Formula	System	Theory	Remark	Result
an O vacancy near the interface of SiO2 on 4H-SiC(1-100)	1.2 Å into the amorphous SiO2 from interface 2, at a site bonded to 2 Si, Fermi level at the VBM of 4H-SiC, against O2 molecules	r²SCAN	one site in one model; the defect moves or rebonds away from this site; not checked against measurements	ΔE_f, charge state -1 7.94 eV; ΔE_f, charge state -2 9.96 eV
nitrogen substituting for oxygen in amorphous indium gallium zinc oxide (In:Ga:Zn = 1:3:2)	O position with first-shell Ga at 1.86, 1.89 Å and In at 2.19 Å in the undefected host, E_F at the CB minimum, (1/2)N2 and (1/2)O2 as energy references	r²SCAN	a learned potential made the glass; not checked against measurements, and a related check on crystals missed; one site in one model; includes a lasting rearrangement of the glass	ΔE_f (charge +1) 5.75 eV
Ir(cyclo[C(CH2)CHCHCHCH])(chd) adsorbed on Ir(211)	chd: 1,3-cyclohexadiene	r2SCAN+rVV10//rev-vdW-DF2	the same calculation in rev-vdW-DF2 missed its lab check; a pose with a barely broken bond is lower; some starts fell apart, so it may be short-lived	formation energy E_f with respect to solid iridium and gaseous CH4 and H2 9.16 eV
CNC(CH3)NC adsorbed on the Rh(111) surface	-	rev-vdW-DF2	this method missed its lab check	energy of formation from CH4(g), NH3(g) and H2(g) 4.63 eV
Ru(tmm) adsorbed on Ru(10-15)	tmm: trimethylenemethane	rev-vdW-DF2	this method missed its lab check	formation energy E_f with respect to solid ruthenium and gaseous CH4 and H2 2.38 eV
interstitial molecular O2 in amorphous In-Ga-Zn-O with In:Ga:Zn of 10:1:1	vs. gas-phase O2, Fermi level set to the CB edge, site by a void, relaxed structure for q = 0: triplet O2, zero metal coordination on each O	HISS	a learned potential made the glass; not checked against measurements, and a related check on crystals missed; without dispersion; one site in one model; includes a lasting rearrangement of the glass	ΔE_f (charge -2) -0.42 eV
adsorbed cyclic CCCHCHCH on the IrAl(110) surface exposing both Al and Ir	-	optB88-vdW//rev-vdW-DF2	the same calculation in rev-vdW-DF2 missed its lab check	E_form using CH4 gas and H2 gas as references 6.02 eV
SiI2N(CH3)2/NbSi2(10-12) (Si-terminated)	-	RPBE//rev-vdW-DF2	the same calculation in rev-vdW-DF2 missed its lab check; some starts fell apart, so it may be short-lived	formation energy relative to CH4(g), NH3(g), SiH4(g), HI(g) and H2(g) 0.44 eV
substitutional Cl at the O site in low-density amorphous InGaZnO4 (ρ = 4.75 g/cm³)	on O site, pre-defect bond distances to Zn/In/In = 2.06/2.07/2.09 Å, E_C − E_F = 0, w.r.t. ½Cl2 and ½O2	r²SCAN	a learned potential made the glass; not checked against measurements; one site in one model; the ion has left its site, so it's more like an interstitial near a neutral vacancy	ΔE_f (charge -1) 1.07 eV
NH adsorbed on the Mo(111) surface	-	rev-vdW-DF2	this method missed its lab check	E_form using NH3 gas and H2 gas as references -0.93 eV
O interstitial near the amorphous Al2O3/amorphous InGa3Zn2O8 interface	2.9 Å into the amorphous Al2O3 from interface 2, bonded to 4 Al at charge +2, bonded to 3 Al at charge -2, Fermi level at the VBM of amorphous InGa3Zn2O8, against O2 molecules	HSE	one site in one model; not checked against measurements	ΔE_f, charge state +1 0.58 eV; ΔE_f, charge state 0 1.06 eV; ΔE_f, charge state -1 3.15 eV; ΔE_f, charge state -2 5.01 eV
CH3NCHO adsorbed on the Cu(111) surface	-	optB88-vdW//rev-vdW-DF2	the same calculation in rev-vdW-DF2 missed its lab check	formation energy (gas-phase reference states: CH4, NH3, H2O, H2) 2.06 eV
CHCCHCC adsorbed on Al/Ni-terminated NiAl(110)	-	r2SCAN+rVV10//rev-vdW-DF2	the same calculation in rev-vdW-DF2 missed its lab check	E_form using CH4 gas and H2 gas as references 8.51 eV
fluorine interstitial (F_i) in amorphous In-Ga oxide with In:Ga = 1:2	fluoride site in the -1 state, F–cation distances 1.94 Å (Ga) and 2.28 Å (In), E_F at the CB edge, ref. ½F2	HSE	a learned potential made the glass; not checked against measurements; one site in one model; includes a lasting rearrangement of the glass	ΔE_f (charge -1) -3.63 eV
Al(CH3)/Al3Ti(110) (Al-terminated)	-	RPBE//rev-vdW-DF2	the same calculation in rev-vdW-DF2 missed its lab check	formation energy E_f with respect to solid aluminum and gaseous CH4 and H2 0.24 eV
SiBr2CH3 adsorbed on Si-terminated tetragonal WSi2(112)	-	RPBE//rev-vdW-DF2	the same calculation in rev-vdW-DF2 missed its lab check; some starts fell apart, so it may be short-lived	formation energy (gas-phase reference states: CH4, SiH4, HBr, H2) -1.68 eV